First-principles data

Calculations on the (110) surface of LiMgN (space group F-43m) (8.8 Å film) with HSE06 yield a surface energy σ of 1.48 J m⁻².